DFT results

With scalar-relativistic r2SCAN, we obtain for an isolated pair of neutral Ti and Ge atoms (lowest electronic state found, relative to the separate atoms) (remark: not checked against measurements) an interaction energy (0.25 Å apart) of 7669.7 eV, an interaction energy (0.3 Å apart) of 4973.4 eV, an interaction energy (0.35 Å apart) of 3412.8 eV, an interaction energy (0.4 Å apart) of 2439.3 eV, an interaction energy (0.45 Å apart) of 1712.3 eV and an interaction energy (0.5 Å apart) of 1214.8 eV.
With r2SCAN on r2SCAN+rVV10 geometries, we obtain for an O atom (bonded to C; one of 2 alike) of intact adsorbed CoCp(CO)2 on bare Cu(111) slab (at a coverage of 1.14/nm²) a Bader charge of O (ground state) of -1.16 e, a Bader charge of O (with the core hole, counting its charge) of -0.76 e and an adsorbate's gain of Bader electrons with the core hole (which overstates the charge transfer) of 0.91.
Calculations on thorium at the coincidence-lattice interface of iridium (111) with the tantalum-terminated (0001) face of WC-type TaN (interfacial solute density of one atom per 1.02 nm², 16:13 surface cells in coincidence at 13.9°, TaN side strained by 2.7% and 2.7%) with r2SCAN meta-GGA (remark: this method missed its lab check; an idealized interface, with no sites tried inside the TaN; the host has moments that may be an artifact; the conductor would break within itself first) yield a Rice-Wang change in the work of separation per solute atom (negative if embrittling) (solute on the TaN fracture surface) of -1.09 eV and a change in the work of separation per area (solute on the TaN fracture surface) of -0.17 J/m².
With HISS, we obtain for N on O's site in amorphous InGaZnO4 of low density (4.75 g/cm³) (at an O site originally bonded to Ga at 1.82 Å, In at 2.06 Å, In at 2.11 Å) (remark: a learned potential made the glass; not checked against measurements, and a related check on crystals missed; a single hole may be bound too weakly; one site in one model) an effective correlation energy U of 1.02 eV.
With r2SCAN+rVV10, we obtain for the reaction In* + 3 F* + 2 Hacac(g) → In vacancy + InF(acac)2(g) + 2 HF(g) at a top In atom (originally bonded to 6 F) on (01-12) InF3 surface (lateral cell area of 1.17 nm²) (remark: this method missed its lab check on which materials etch) an overall reaction energy per atom removed of 3.73 eV.
With transition-state theory on rev-vdW-DF2//r2SCAN+rVV10, we obtain for the reaction RuCp2 → C10H9Ru* + H* (by C-H scission, on the surface's metal atoms; RuCp2 = bis(cyclopentadienyl)ruthenium) at a full inhibitor layer of 3-hexyne (bound by hexyne → C6H9* + ½ H2; 2.8 per nm²), less one molecule per cell, on bare TiN(100) slab (in-plane cell area 1.78 nm², pressure of the gas 10 Pa) (remark: not checked against measurements; assumes that the H is carried off; with estimated vibrations) a log10 of the net rate per site in s⁻¹, ignoring competing reactions (150 °C) of -10.6, a log10 of the net rate per site in s⁻¹, ignoring competing reactions (250 °C) of -8.5 and a log10 of the net rate per site in s⁻¹, ignoring competing reactions (350 °C) of -7.1.
With ωB97M-V//ωB97X-D3(BJ), we obtain for the gas-phase reaction HfCpCl3 + cyclo[OSiH2OSiH2OSiH2OSiH2] → Hf(OSiH2OSiH2OSiH2OSiH2(cyclo[CHCHCHCHCH]))Cl3 (second reactant: a molecular model of a siloxane ring of four Si; surface modeled: silica) (remark: not checked against measurements; the new group bends back onto the metal, which a surface may not allow) a reaction enthalpy at 298 K of 52.6 kJ/mol, a Gibbs energy of reaction at 100 °C and 1 bar of 124.0 kJ/mol, a Gibbs energy of reaction at 200 °C and 1 bar of 143.9 kJ/mol, a Gibbs energy of reaction at 300 °C and 1 bar of 163.6 kJ/mol and a Gibbs energy of reaction at 400 °C and 1 bar of 183.3 kJ/mol.
Calculations on the reaction Al(CH3CH(CH2)CH3)(CH3)* → Al(CH3CH(CH2)CH3)* + CH3* on Al-terminated Al3Ta(110) with RPBE//rev-vdW-DF2 (remark: this method puts whole depositions too far uphill) yield a reaction energy (each species adsorbed separately) of 0.08 eV.
Calculations on Ca-doped, O-deficient tetragonal ZrO2 (P42/nmc) with Ca on 3.12% of cation sites and compensating vacancies on 1.56% of O sites (in-plane cell vectors of the polar phase's (111) plane scaled by 0% biaxial strain, own orientation of lowest energy, one special quasi-random Zr31CaO63 cell) with DFT (PBEsol) (remark: the same calculation in r2SCAN+rVV10 missed its lab check) yield an energy relative to the polar Pca21 film of 14.7 meV per formula unit.
Calculations on the gas-phase dissociation ZrCl3(NC4H8) → ZrCl2(NC4H8) + Cl (ligand: pyrrolidino) with PBE0-D3(BJ)//ωB97X-D3(BJ) (remark: not checked against measurements) yield a bond dissociation energy at 0 K of 4.98 eV.
With r2SCAN+rVV10, we obtain for the reaction O-H* + HfCp(OMe)3 → O-Hf(OMe)3* + CpH (HfCp(OMe)3 = (cyclopentadienyl)trimethoxohafnium) on Cu2O(100) surface bearing 5.6 bridging OH groups per nm², representing the native oxide of copper (lateral cell area: 1.43 nm²) (remark: this method missed its lab check on barriers) an activation barrier (from the adsorbed state) of 0.92 eV and a transition-state energy (relative to the separated reactants) of -0.45 eV.
Calculations on the second intermediate formed during Si–N scission of Si(NH2)(OH)2-NHSiH3 (Si3N4 cluster model) by aqueous H3PO4 (3 further explicit waters, etchant at 1 mol/L, associative path; at this point: adduct) with B3LYP-D4/C-PCM yield a Si-N distance (bond to the leaving group) of 1.954 Å.
With HSE06 (relaxed in HSE06), we obtain for N on O's site in amorphous In-Zn oxide (In:Zn = 5:1) (at an O site originally bonded to Zn at 2.04 Å, In at 2.27 Å, In at 2.32 Å, In at 2.43 Å, In at 2.53 Å) (remark: a learned potential made the glass; not checked against measurements, and a related check on crystals missed; one site in one model) a reaction energy of filling the O vacancy (negative if favourable) (from ½N2, charge +2 when empty and -1 when filled, Fermi level at the conduction band minimum) of 1.63 eV.
Calculations on CF2 adsorbed on amorphous Al2O3 with 7.2 OH per nm² (coverage 0.90 per nm², intact) with r2SCAN+rVV10 (remark: one small patch, and a learned potential made the glass; the surface is metastable, as it has a lower form; at best metastable, as a reacted form is lower in r2SCAN+rVV10; a bond of the surface opens) yield a shortest bond from adsorbate C to surface Al of 2.00 Å, a shortest bond from adsorbate C to surface O of 1.37 Å and a largest change in C-F bond length on adsorption of 0.099 Å.
Calculations on an isolated pair of neutral Na and Pb atoms (lowest electronic state found, relative to the separate atoms) with scalar-relativistic CCSD(T) (remark: not checked against measurements; lacks spin-orbit coupling, which matters here) yield an interaction energy (0.9 Å apart) of 187.4 eV, an interaction energy (1 Å apart) of 121.0 eV, an interaction energy (1.1 Å apart) of 77.92 eV, an interaction energy (1.2 Å apart) of 50.77 eV, an interaction energy (1.3 Å apart) of 33.63 eV and an interaction energy (1.4 Å apart) of 22.65 eV.
With PBE0-D3(BJ)//ωB97X-D3(BJ), we obtain for the gas-phase dissociative ionization e⁻ + InMe(OSiH3) → InMe + SiH3O⁺ (rearranged) + 2 e⁻ (remark: not checked against measurements) a thermochemical threshold energy at 0 K of 8.97 eV.